{"compound": "Sc2MgAu2Zn2Al", "space_group": "P-4m2", "method": "r²SCAN", "magnitude of the Au quadrupole coupling constant [MHz]": 28.7, "Au NQR frequency ν_NQR (highest line) [MHz]": 14.7, "EFG asymmetry parameter η at the Zn site": 0.06}
{"compound": "orthorhombic IrScGe", "space_group": "Pnma", "system": "iridium-193 Mössbauer spectra", "method": "r²SCAN", "quadrupole splitting ΔE_Q of Ir [mm/s]": -2.31, "V_zz at the Ir nucleus [×10²¹ V/m²]": -14.0, "EFG asymmetry parameter η at the Ir site": 0.66}
{"compound": "SrNiAuGa2", "space_group": "P4/nmm", "method": "r²SCAN", "elastic modulus c44 [GPa]": 17.7}
{"compound": "orthorhombic Co4Y3Ge4", "space_group": "Immm", "method": "r²SCAN + SOC", "magnetocrystalline anisotropy coefficient [MJ/m³]": 0.052, "E_MAE [meV per magnetic atom]": 0.031}
{"compound": "CaCo2Si", "space_group": "R-3m", "method": "r²SCAN + SOC", "magnetocrystalline anisotropy coefficient [MJ/m³]": -0.65}
{"compound": "monoclinic C10H10Br2Cl4N2O2U", "space_group": "C2/m", "method": "r²SCAN shifted to the HSE06 gap + SOC", "direct optical absorption onset E_onset at 10 μm⁻¹ [eV]": 4.47}
{"compound": "monoclinic Ti7Zr5O24", "space_group": "Pc", "system": "titanium-on-zirconium antisite, 2a position (0, 0.08, 0), optimal growth conditions for forming this defect", "method": "r²SCAN with HSE06 band edges", "remark": "Its formation energy is below zero at every Fermi level, so either the crystal takes up this defect in bulk, or a competing phase that would limit it isn't listed", "formation energy at the VBM for charge state 0 [eV]": -0.42}
{"compound": "tetragonal Rh5CrAs", "space_group": "P4/mmm", "method": "r²SCAN + SOC", "magnetocrystalline anisotropy coefficient [MJ/m³]": -0.096, "E_MAE [meV per magnetic atom]": -0.060}
{"compound": "Au(111)/LiTaO3(11−20) (lithium niobate structure) interface", "method": "r²SCAN+rVV10", "remark": "this method failed a lab check: a work of adhesion's change between two substrates", "work of separation [J/m²]": 0.44, "work of adhesion (limited to the metal's work of cohesion) [J/m²]": 0.44, "contact angle (CA) [deg]": 130}
{"compound": "Cs3Ga2F9", "space_group": "P63/mmc", "method": "r²SCAN", "hole Fröhlich parameter α_h": 24.7}
{"compound": "hexagonal WFeN2", "space_group": "P63/mmc", "method": "r²SCAN", "density of states at the Fermi level [per eV per atom]": 0.18, "unrenormalized Sommerfeld coefficient γ_0 [mJ/(mol K²)]": 1.68}
{"compound": "tetragonal InPd6Ni", "space_group": "P4/mmm", "method": "r²SCAN + SOC", "magnetocrystalline anisotropy coefficient [MJ/m³]": 0.14, "E_MAE [meV per magnetic atom]": 0.10}
{"compound": "La3PdAu2Hg2In", "space_group": "Amm2", "system": "197Au Mössbauer spectrum", "method": "r²SCAN", "quadrupole splitting ΔE_Q of Au [mm/s]": 3.19, "V_zz at the Au nucleus [×10²¹ V/m²]": 29.4, "EFG asymmetry parameter η at the Au site": 0.36}
{"compound": "RbFeIO6", "space_group": "P312", "method": "HSE06", "computed band-gap energy [eV]": 3.15}
{"compound": "monoclinic AuK2At", "space_group": "P21/m", "method": "r²SCAN+rVV10 shifted to the HSE06 gap", "α_direct at λ = 589 nm [per μm]": 17}
{"compound": "rhombohedral RuRh2MgO6", "space_group": "R3", "method": "r²SCAN", "rms vibrational amplitude of oxygen in the c direction at 298 K [angstrom]": 0.073, "rms displacement of O perpendicular to c at 298 K [angstrom]": 0.066}
{"compound": "cubic ZnCuRhNi", "space_group": "F-43m", "method": "r²SCAN", "spin-wave stiffness [meV Å²]": 411, "micromagnetic exchange stiffness [pJ/m]": 2.1}
{"compound": "SrRh2SnP", "space_group": "P4/nmm", "method": "r²SCAN", "elastic modulus c11 [GPa]": 149, "elastic modulus c12 [GPa]": 79.1, "elastic modulus c13 [GPa]": 110, "elastic modulus c33 [GPa]": 187, "elastic modulus c44 [GPa]": 56.4, "elastic modulus c66 [GPa]": 34.0}
{"compound": "cubic RhBiS", "space_group": "P213", "method": "GW (G₀W₀@r²SCAN)", "computed band-gap energy [eV]": 0.76}
{"compound": "orthorhombic Cu4Co3Hf2", "space_group": "Fmmm", "method": "r²SCAN + SOC", "magnetocrystalline anisotropy coefficient [MJ/m³]": 0.53, "E_MAE [meV per magnetic atom]": 0.13, "anisotropy field B_a [T]": 3.8, "magnetic hardness parameter κ": 2.34, "BH_max limit [kJ/m³]": 24}
{"compound": "rhombohedral SrBaO2", "space_group": "R-3m", "system": "hydrogen in an interstitial position, at the defect's most favorable μ limit", "method": "r²SCAN with HSE06 band edges", "ΔH_f (E_F = E_VBM + E_g/2) [eV]": 0.40}
{"compound": "BiTeBr/phosphorene van der Waals heterostructure", "method": "r²SCAN+rVV10", "remark": "unreliable, as it has next to no gap", "interface dipole barrier [eV]": -0.009}
{"compound": "rhombohedral Co12YB6", "space_group": "R-3m", "method": "r²SCAN + SOC", "yttrium orbital moment m_orb for S ∥ a [μ_B]": -0.006}
{"compound": "tetragonal tin(II) oxysulfate", "space_group": "P-421c", "system": "missing oxygen atom, 8e site (0.16, 0.72, 0.01)", "method": "r²SCAN with HSE06 band edges", "remark": "further charges may be stable", "0–0 transition energy for electron capture starting from charge state +2 [eV]": 3.13}